Simulation summary

1. (BrCl)2(BrF3) [P1]: r2SCAN+rVV10 energy of formation -0.51 eV per atom
2. KHCO3 [P1]: r2SCAN bulk modulus 24 GPa
3. Tl2WO3(TeO3) [R3m]: r2SCAN density 8.38 g/cm³, energy above competing phases 82 meV/atom, cohesive energy 4.63 eV/atom
4. Li2CdGeO4 [I-4]: r2SCAN mean electron mass 0.41 electron masses